Q: What does r2SCAN+rVV10//rev-vdW-DF2 give for bond scission in AlH(CH3)2* to give AlH(CH3)* and CH3* on Al-terminated RuAl(100) with a pre-existing F adlayer of 13.0 atoms per nm² (A = 1.07 nm²) (remark: the same calculation in rev-vdW-DF2 missed its lab check on clean surfaces' barriers; the barrier may be too high, as the path starts above the reactants' lowest state; the saddle has no imaginary mode on a rigid slab; the surface itself rearranges; the layer rearranges into a higher form than its reference, and a lower one may exist; any barrier to entering the layer is left out; the saddle is mainly another motion than the bond's breaking)?
A: The energy of the transition state relative to the gas-phase reactant is -0.85 eV.